Q: What does DFT-LDA give for a 2D form of monoclinic AgAlCl4 (C2/m) (2 ML)?
A: The E_vac − E_VBM is 6.6 eV.

Task: estimate the DFT (PBE) result for a (0 0 1)-oriented cubic Na3SbSe4 surface (film 11.1 angstroms in thickness).
Answer: E_vac − E_VBM 5.7 eV

Q: What does optB86b-vdW give for a sheet of WMoTe4 (Pmn21) (2 layers)?
A: The average DOS within approximately ±0.2 eV of the Fermi level is 0.231 states/eV per atom.

Q: What does r2SCAN meta-GGA give for orthorhombic CdMg3Se2Te2 (Cmm2) (remark: doubtful: it includes the strain energy of another functional's geometry)?
A: The enthalpy of formation is -1.1 eV atom⁻¹.

Task: estimate the PET-OMAD-S (machine-learned potential) result for a (1 1 1)-oriented cubic In3La surface (Pm-3m) (film 11.1 angstroms in thickness).
Answer: γ_surf 0.6 J/m^2

Q: What does DFT-LDA give for a (0 1 0)-oriented orthorhombic Ge3PdPt5 surface (Amm2) (film 11.8 angstroms in thickness) (remark: doubtful: it includes the strain energy of another functional's geometry)?
A: The γ_surf is 1.8 J/m^2.

Q: What does PBE+D3(BJ) give for trigonal Mo2Se8TaW (P3m1)?
A: The a is 3.317 Å and the cell length c is 25.38 Å.

Task: estimate the PW91 result for a 2D form of trigonal SeTeZr (P3m1) (2 ML) (remark: doubtful).
Answer: workfunction 4.9 eV